Simulation summary

Calculations on the (11-20) surface of RbAlSbH in R3m (4.4 Å film) with sX-LDA yield a calculated smallest direct gap of 1.968 eV. Calculations on K2MgGeSe4 in I-42m with r²SCAN yield a calculated smallest direct gap of 2.383 eV. Calculations on Al1 Bi1 O3 in Pnma with HSE yield a calculated smallest direct gap of 3.699 eV. Calculations on the (100) Be1 Te3 Zn2 surface in Imm2 (10.4 Å film) with HSE12 yield a calculated smallest direct gap of 3.162 eV. Calculations on Ga1 Pt2 Sb1 Zr2 in I-42d with HSE yield a calculated smallest direct gap of 1.414 eV and a hole mass (harmonic mean over directions) of 0.510 m_e. Calculations on the (111) H6 Na2 Pd1 surface in Fm-3m (12.5 Å film) with r²SCAN yield a calculated smallest direct gap of 3.589 eV. With EV93, we obtain for Al2 As2 Ga1 Sb1 in Imm2 a calculated smallest direct gap of 1.527 eV. Calculations on the (010) surface of Cd3HgSeTe3 in Cm (4.5 Å film) with HISS yield a calculated smallest direct gap of 2.752 eV. With PBEsol+D3, we obtain for a nanosheet of At2 Cd1 in R-3m (2 layers) a calculated smallest direct gap of 1.704 eV. With GGA-PBEsol, we obtain for O1 Sr1 Te1 Zn1 in Cmc21 a calculated smallest direct gap of 1.819 eV. With HISS, we obtain for the (11-20) Cd3 Mg1 S1 Te3 surface in R3m (6.7 Å film) a calculated smallest direct gap of 2.834 eV. With HISS, we obtain for the (110) N1 V1 surface in I41md (6.6 Å film) a calculated smallest direct gap of 1.356 eV. Calculations on O6 Pt1 Sr1 W1 in P312 with GGA-PBEsol yield a calculated smallest direct gap of 1.921 eV. With r²SCAN+rVV10, we obtain for a sheet of SnO in Pca21 (2 layers) a calculated smallest direct gap of 2.482 eV. Measurements on bulk SnO (P4/nmm) find a smallest direct gap of 2.27 eV. With GW (G0W0@r²SCAN), we obtain for a nanosheet of Bi2 S2 Te1 in R3m (2 layers) a calculated smallest direct gap of 1.024 eV. Calculations on a film with its surfaces parallel to the (11-20) planes of B1 Ga4 P4 Sb1 (about 8 Å thick (on the ordered crystal's own axes), with N for the outermost P) with HISS yield a calculated smallest direct gap of 1.042 eV.